Task: estimate the HSE06 result for Na₂HgMoF₄ in #139.
Answer: total magnetic moment per atom 0.00 μ_B/atom

Q: What does r2SCAN give for Ag7V2F9 in P1?
A: The total magnetic moment per atom is 0.00 μ_B/atom.

Q: What does optB86b-vdW give for germanium monoarsenide in #160?
A: The total magnetic moment per atom is 0.00 μ_B/atom.

Task: estimate the r2SCAN result for LaRh₆Ge₄ in #187.
Answer: total magnetic moment per atom 0.00 μ_B/atom

Q: What does r2SCAN give for Lu3BC3 in P4/mmm?
A: The total magnetic moment per atom is 0.00 μ_B/atom.

Q: What does r2SCAN give for V₂Zn₄O in #164?
A: The total magnetic moment per atom is 0.00 μ_B/atom.

Q: What does r2SCAN give for HfTi2N2 in Immm?
A: The total magnetic moment per atom is 0.00 μ_B/atom.

Task: estimate the r2SCAN result for MoFeGa₄ in #22.
Answer: total magnetic moment per atom 0.33 μ_B/atom